Calculated properties

Task: estimate the result of a mean-field microkinetic model on optB88-vdW//rev-vdW-DF2 (worse than guessing on published processes) for thermal ALD of NiAl on Al-terminated NiAl(100) from Ni(dmap)2, then AlI3, then H2 (doses: 10 Pa for 2 s then 100 Pa for 10 s then 100 Pa for 10 s, with 5 s purges, dmap: 1-dimethylamino-2-propoxide) (remark: this model missed its lab check; growth from the precursor alone may be false; the precursor already loosens a ligand as it lands; the model has no sink for the precursor's carbon, so any that stays limits growth; saturation is unsure, as dense layers rebuild the surface; unlimited, CVD-like growth from an endless supply of gas, off the film's composition, with solid Al2O3 favoured).
Answer: net Al growth per cycle (200 °C) 0.00 atoms/nm² and net Ni growth per cycle (200 °C) 910 atoms/nm²

Task: estimate the r2SCAN+rVV10 result for a C atom (in C4H12N2Si; bonded to 3 H and N; C-N 1.50 Å) of reacted SiH(NMe2)3 (split into C4H12N2Si (on Ga and O), H (on Ga) and C2H6N (on Ga)) on clean β-Ga2O3(010) slab (surface coverage 0.73 nm⁻²) (remark: the surface is metastable, as it has a lower form; other products may be lower).
Answer: bond length C-H 1.09 Å and height above the adsorbate-free surface's top heavy atom 2.2 Å

Task: estimate the r2SCAN+rVV10 on rescaled rev-vdW-DF2 geometries result for Ir-substituted tetragonal WSi2(112) (Si-terminated, one Si → Ir, site depth 0.5 Å) (remark: the same calculation in rev-vdW-DF2 missed its lab check on pure metals).
Answer: substitution energy (Ir taken from solid Ir, Si returned to solid Si) 0.12 eV and segregation energy (from the like site 4.4 Å deep, negative if this site is favored) -2.43 eV

Q: What does HSE06-D3(BJ)//r2SCAN+rVV10 give for the reaction PH3(g) + Cl* → PH2* + HCl(g) (exchange with a surface group; the molecule's H atom bonds to the surface group's Cl atom, and the rest of the molecule stays on the surface) at a surface Al atom on otherwise clean AlSb(110) (a neighbouring Sb bears H, 1.61 nm² cell) (remark: not checked against measurements; no saddle was found)?
A: The activation barrier (from the adsorbed state) is 2.34 eV.

Task: estimate the HSE06-D3(BJ)//r2SCAN+rVV10 with a ωB97M-V cluster correction result for the reaction O-WCl4* + BEt3 → O-WEtCl3* + BEt2Cl (ligand swap with a co-reactant; following O-H* + WCl5 → O-WCl4* + HCl; the grafted W is bonded to one O and one OH of the surface) on α-cristobalite SiO2(101) with 4.9 single silanols per nm² (1.63 nm² cell) (remark: not checked against measurements; the reference surface relaxed to a lower form).
Answer: adsorption energy before reaction (negative if bound) -0.66 eV, reaction energy (from the separated reactants to the separated products) -0.02 eV, reaction energy (from the separated reactants to the adsorbed products, before desorption) -0.28 eV and desorption energy of the gaseous product 0.26 eV

Task: estimate the HSE06 on r2SCAN geometries result for a Ga atom (bonded to 4 O; to 5 O without the defect; 2.46 Å from the defect) at an O vacancy (charge +2; the missing O was bonded to 3 Ga; nearest metals Ga at 1.7 Å, Ga at 1.9 Å, Ga at 2.5 Å, Ga at 3.3 Å and Zn at 3.3 Å) in amorphous Ga-Zn oxide (Ga:Zn = 2:1) (remark: such values missed their lab check; a learned potential made the glass; includes a lasting rearrangement of the glass).
Answer: quadrupole coupling C_Q of ⁷¹Ga 34.9 MHz

Task: estimate the HSE06-D3(BJ)//r2SCAN+rVV10 result for the etch step *Zr + *OH + HF(g) + NH3(g) → *Zr-F + H2O(g) + NH3(g) (HF turning OH into H2O, with NH3 as the proton's relay) on hydroxylated m-ZrO2(-111), 2.3 terminal OH, 2.3 bridging OH and 2.3 H2O nm⁻² (1.33 nm² supercell) (remark: not checked against measurements; a better way to the gas may need less; the product is barely a minimum).
Answer: desorption energy of both gaseous products 1.78 eV

Q: What does rev-vdW-DF2 give for the reaction H2O* → OH* + H* on Ru(0001) precovered with 1.9 (MeCp) per nm² (1.59 nm² cell) (remark: this method missed its lab check on clean surfaces' barriers; any barrier to entering the layer is left out)?
A: The energy of the transition state relative to the gas-phase reactant is 0.12 eV.